Computed values

crystal; symmetry; case; theory; arithmetic mean of the Voigt and Reuss shear moduli [GPa]; E_Hill [GPa]; elastic modulus C11 [GPa]; elastic modulus C12 [GPa]; elastic modulus C13 [GPa]; elastic modulus C33 [GPa]
tetragonal SnSi₇; P4̄m2, tetragonal; with the lattice vectors of GeSi₇; GFN1-xTB (tight binding); 35.27; 94.65; 157.3; 58.48; 82.32; 137.1